Q: What does HSE06 give for SnTi₂Ca₂O₈ (C2/m, #12)?
A: The atomic volume is 13 A^3/atom.

Task: estimate the WC result for Ga4AlBAs4Sb2 (Cm) (remark: doubtful: it includes the strain energy of another functional's geometry).
Answer: ΔE_f -0.1 eV per atom

Q: What does HSE06 give for TaMoTiSe₆ (P3m1, #156)?
A: The calculated band gap E_g is 0.0 eV.

Q: What does optPBE-vdW give for AlCuF₆ (P3, #143) (remark: doubtful: it includes the strain energy of another functional's geometry)?
A: The relative energy vs. R3̄ ordering is -3.008 meV atom⁻¹.

Q: What does PET-MAD-S 1.6 (machine-learned potential) give for Ti6CuP2 (P-62m)?
A: The atomic volume is 15 A^3/atom.

Task: estimate the r²SCAN-L result for MnGeBr₄ (C2/m, #12) (cell parameters taken from MnGeCl₄).
Answer: maximum atom-resolved spin moment 4.439 μB

Task: estimate the MACE-MPA-0 (machine-learned potential) result for AgCuN₂C₂O₂ (P1̄, #2) (P1̄-ordered, unlike-pair fraction 100%) (remark: doubtful: it includes the strain energy of another functional's geometry).
Answer: relative energy vs. C2/m ordering -8.872 meV atom⁻¹

Task: estimate the LDA result for W3NP (I4/mcm).
Answer: density of states N(E) averaged over approximately E_F ± 0.2 eV 0.438 states/eV per atom

Q: What does PET-OMat-S (machine-learned potential) give for CoNi3Au2Sn8 (Pm)?
A: The atomic volume is 20 A^3/atom.

Q: What does GFN1-xTB (tight binding) give for AlB₄P₅ (R3m, #160)?
A: The calculated band gap E_g is 0.6 eV.

Q: What does RPA@r²SCAN give for AuScO2 (R-3m)?
A: The ΔE_f is -2.4 eV per atom.

Task: estimate the HSE03 result for GaAl₂P₂As (I4mm, #107) (biaxially strained by +0.5% in the (110) plane).
Answer: calculated band gap E_g 0.0 eV

Q: What does r²SCAN give for BiNaS₂ (Pm, #6)?
A: The relative energy vs. the R3m ordering with 40% heteroatomic pairs is 46.12 meV atom⁻¹.

Q: What does PBEsol+DMFT give for HfZr2TiN4 (Pmm2)?
A: The calculated band gap E_g is 0.0 eV.

Q: What does PBEsol+D3 give for BiSr₂SbO₆ (R3̄, #148) (at 12 GPa)?
A: The orientationally averaged effective hole mass (harmonic average) is 1.193 m_e.

Task: estimate the PET-OMat-S (machine-learned potential) result for PtTiGe₂ (Pmc2₁, #26) (-3% [010] uniaxial strain) (remark: doubtful: it relaxed to a cell whose proportions differ from the given one's by over 8%).
Answer: atomic volume 17 A^3/atom

Q: What does PET-OMat-S (machine-learned potential) give for ordered Hg₀.₂₅Mg₀.₇₅S (R3m, #160)?
A: The atomic volume is 24 A^3/atom.

Q: What does PET-OMAD-S (machine-learned potential) give for Ag₂Au₅Mg (I4/mmm, #139) (biaxially strained by -1.5% in the (100) plane)?
A: The E_strained − E_unstrained is 3.377 meV atom⁻¹ and the direction-averaged in-plane stress σ_ip (positive for tension) is -2.257 GPa.

Q: What does MS0 give for SnZnNa₂SSe₃ (Cm, #8)?
A: The ΔE_f is -0.8 eV per atom.

Task: estimate the SevenNet-l3i5 (machine-learned potential) result for PtBa₂O₂F₂ (I4/mmm, #139).
Answer: min. optical phonon freq. at Γ (imag. as negative) -60.20 1/cm

Q: What does r²SCAN+SOC give for MoNb₁₀ (C2/m, #12) (at 2 GPa)?
A: The calculated band gap E_g is 0.0 eV.

Task: estimate the r²SCAN result for Y₂C₃N₆ (R3̄c, #167) (biaxially strained by +2.4% in the (0001) plane).
Answer: calculated E_g^dir 4.468 eV

Task: estimate the BEEF-vdW result for ordered Cd₀.₅Hg₀.₅Se₀.₂₅Te₀.₇₅ (R3̄m, #166) (remark: doubtful).
Answer: density of states N(E) averaged over approximately E_F ± 0.2 eV 0.564 states/eV per atom

Q: What does r²SCAN give for WNb₂Si₃C₆ (P3m1, #156) (+4.5% [112̄0]/[0001] shear strain)?
A: The average nearest-neighbor distance ⟨d_NN⟩ is 1.944 angstrom, the shortest center-to-vertex distance in the C coordination polyhedron is 1.892 angstrom and the maximum distance from C to its first-shell neighbors is 2.163 angstrom.

Task: estimate the SevenNet-l3i5 (machine-learned potential) result for Mg₃BN₃ (P4/mmm, #123).
Answer: min. optical phonon freq. at Γ (imag. as negative) 142.2 1/cm

Q: What does HSE06 give for Cu₃Ta (P6̄m2, #187)?
A: The density of states N(E) averaged over approximately E_F ± 0.2 eV is 0.446 states/eV per atom, the mean Fermi velocity ⟨v_F⟩ is 5.628 10⁵ m/s, the modulus of rigidity (Hill average) is 40.64 GPa, the Young's modulus (Voigt–Reuss–Hill average) is 110.6 GPa, the stiffness matrix element C11 is 187.0 GPa and the stiffness matrix element C12 is 127.2 GPa.

Task: estimate the mTASK result for C₁₀H₁₀FeN₄O₁₀ (P1̄, #2) (at 3 GPa).
Answer: effective mass of electrons 2.95 m_e

Task: estimate the LDA result for CaPb2S3 (I4/mmm).
Answer: orientationally averaged effective hole mass (harmonic average) 0.154 m_e

Q: What does PBEsol+DMFT give for MnFeCd (Pnma) (on the lattice of MnFeGa)?
A: The calculated band gap E_g is 0.0 eV.

Q: What does r²SCAN+D3(BJ) give for SnP₂O₆F₂ (P3̄, #147) (remark: doubtful)?
A: The orientationally averaged effective hole mass (harmonic average) is 3.343 m_e.

Q: What does PBEsol give for Ni₂LaS₄ (I4₁/a, #88) (spin-paired calculation)?
A: The atomic volume is 18 A^3/atom.

Task: estimate the HSE06 result for CTe2 (P42/mnm) (at 3 GPa).
Answer: calculated E_g^dir 0.816 eV